compound  space group  case  theory  remark  result
strontium lanthanum gold silicide SrLaAuSi3  Amm2, no. 38  -  r²SCAN  doubtful  density of states within about 0.4 eV of the Fermi level 0.365 states/eV per atom
titanium cobalt ruthenium silicide TiCoRu3Si10  R3m, no. 160  -  vdW-DF  -  density of states within about 0.4 eV of the Fermi level 0.421 states/eV per atom
W3VSe2Te6  Pm  -  PBE+D3(BJ)  -  density of states within about 0.4 eV of the Fermi level 0.357 states/eV per atom
Si7C6Ge  Imm2  +1.6% uniaxial strain along [001]  LDA  -  density of states within about 0.4 eV of the Fermi level 0.075 states/eV per atom
hafnium molybdenum nitride HfMo2N3  P6_3/mmc, no. 194  +1% equibiaxial strain in (11-20)  r²SCAN  -  density of states within about 0.4 eV of the Fermi level 0.333 states/eV per atom; energy relative to the unstrained cell 4.327 meV/atom; mean in-plane stress, positive in tension 6.729 GPa
θ-CuAl2  -  -  PBE  -  density of states within about 0.4 eV of the Fermi level 0.342 states/eV per atom; Drude plasma energy (mean over directions) 8.871 eV; Drude plasma energy (in the basal plane) 8.693 eV; Drude plasma energy (along c) 9.217 eV; resistivity times mean free path, ρλ (mean over directions) 7.435 10⁻¹⁶ Ω m²; resistivity times mean free path, ρλ (in the basal plane) 7.876 10⁻¹⁶ Ω m²
Fe5B2Si  I4/mcm, no. 140  -2.4% equibiaxial strain in (001)  LAK  -  density of states within about 0.4 eV of the Fermi level 0.459 states/eV per atom; spin polarisation near the Fermi level -38.40 %; largest spin moment on one atom 2.605 μB
vanadium niobium oxide VNbO4  Pc, no. 7  -  PBE  -  density of states within about 0.4 eV of the Fermi level 0.383 states/eV per atom; spin polarisation near the Fermi level 75.58 %; largest spin moment on one atom 1.593 μB
Ni2AuSn intermetallic  P4_2/mmc, no. 131  -  PBEsol  -  density of states within about 0.4 eV of the Fermi level 0.610 states/eV per atom
hafnium molybdenum silicide HfMoSi4  Cmme, no. 67  -  r²SCAN  doubtful  density of states within about 0.4 eV of the Fermi level 0.275 states/eV per atom
Ti2TaAlC2  P63/mmc  -1.2% biaxial strain in the (0001) plane  LDA  -  density of states within about 0.4 eV of the Fermi level 0.353 states/eV per atom
GeSi5C5Sn  Pm  +2% biaxial strain in the (001) plane, other dimensions held  r²SCAN  -  density of states within about 0.4 eV of the Fermi level 0.096 states/eV per atom
HfNb2TiO8  Cmm2  +4.5% biaxial strain in the (010) plane  LAK  doubtful: the average over energy may be far from the value at the Fermi level itself, and can even change the other way  density of states within about 0.4 eV of the Fermi level 0.287 states/eV per atom
Co2AgPd intermetallic  P2/m, no. 10  ↑↓↑↓ spin stacking of (001) planes  PBEsol  -  density of states within about 0.4 eV of the Fermi level 1.725 states/eV per atom; largest spin moment on one atom 1.606 μB; energy relative to the ferromagnetic start 215.7 meV per Co atom
ZrVTi2Ge2Si6  C2  -  r²SCAN  doubtful: the average over energy may be far from the value at the Fermi level itself, and can even change the other way  density of states within about 0.4 eV of the Fermi level 0.291 states/eV per atom
chromium manganese sulfide CrMn2S3  C2/m, no. 12  -  WC  -  density of states within about 0.4 eV of the Fermi level 0.533 states/eV per atom; spin polarisation near the Fermi level -28.15 %; largest spin moment on one atom 2.945 μB